Calculated properties

## WO(CH3)F3 adsorbed on W(110)
rev-vdW-DF2 results
remark: some starts fell apart, so it may be short-lived
shortest W(adsorbate)–W(surface) bond length: 2.60 Å
smallest bond length between C of the adsorbate and W of the surface: 2.52 Å
smallest bond length between H of the adsorbate and W of the surface: 2.05 Å
smallest bond length between F of the adsorbate and W of the surface: 2.15 Å
smallest bond length between O of the adsorbate and W of the surface: 2.07 Å
intramolecular W–C bond length of the adsorbed species: 2.17 Å